DFT results

Calculations on Mg2GeSiN4 (#82) with HSE06 hybrid DFT yield a theoretical band gap of 4.8 eV.
Calculations on Ga4BiAs3 (P-43m) with HSE06+D3 yield a theoretical band gap of 0.5 eV.